{"formula": "bare InP(110) surface", "case": "N atom (in C2H6N; bonded to 2 C, and to In of the surface) of the adsorbed product of the step Ti(NMe2)4 → Ti(NMe2)3* + NMe2*, areal coverage of 0.68 per square nanometer", "xc": "r²SCAN+rVV10", "remark": "the product may have lower forms", "shortest bond length N-C [Å]": 1.44, "longest bond length N-C [Å]": 1.45, "bond length N-In (to the surface) [Å]": 2.09, "height above the adsorbate-free surface's top heavy atom [Å]": 1.8}
{"formula": "hydroxyl-covered monoclinic ZrO2(-111) with a bridging OH density of 4.5 × 10¹⁴ cm⁻²", "case": "N atom (bonded to 2 C and Hf; one of 2 alike) of intact adsorbed Hf(NMe2)4, areal coverage of 0.75 per square nanometer", "xc": "r²SCAN+rVV10", "remark": "a bond of the surface opens", "shortest bond length N-C [Å]": 1.44, "longest bond length N-C [Å]": 1.45, "bond length N-Hf [Å]": 2.06, "height above the adsorbate-free surface's top heavy atom [Å]": 3.4}
{"formula": "bare anatase TiO2(101)", "case": "N atom (in C8H24N4Ta; bonded to 2 C and Ta) of the adsorbed product of the step Ta(NMe2)5 → Ta(NMe2)4* + NMe2*, coverage 0.86 per nm²", "xc": "r²SCAN+rVV10", "remark": "the product may have lower forms", "shortest bond length N-C [Å]": 1.45, "longest bond length N-C [Å]": 1.46, "bond length N-Ta [Å]": 2.02, "height above the adsorbate-free surface's top heavy atom [Å]": 3.2}
{"formula": "bare Rh(111) surface", "case": "N atom (in C4H10NSi; bonded to 2 C and Si) of reacted SiH3(NEt2) (split into C4H10NSi (on Rh) and 3 × H (on Rh)), areal coverage of 1.01 per square nanometer", "xc": "r²SCAN+rVV10", "remark": "other products may be lower", "shortest bond length N-C [Å]": 1.46, "longest bond length N-C [Å]": 1.47, "bond length N-Si [Å]": 1.69, "height above the adsorbate-free surface's top heavy atom [Å]": 3.4}